With DFT (r2SCAN), we obtain for substitutional Cu on the Ge site at the 90° Shockley partial dislocation in cubic germanium [Fd-3m, no. 227] (Burgers vector 1/6⟨112⟩, line along ⟨110⟩, glide plane (111), core structure: glide set, with the single-period reconstruction, one defect per 16.1 Å of line) a distance from Cu to its nearest atom (in the bulk, charge -2) of 2.30 Å, a Löwdin charge of Cu (in the bulk, charge -2) of 0.80 e and a Hirshfeld moment of Cu (in the bulk, charge -2) of 0.14 μB.